Computed values

Task: estimate the PBEsol result for O<sub>3</sub>TiY (space group R3c, rhombohedral) (remark: doubtful: it includes the strain energy of another functional's geometry).
Answer: energy of mixing from Y2O3 and Ti2O3 in the R-3c structure 32.84 meV/atom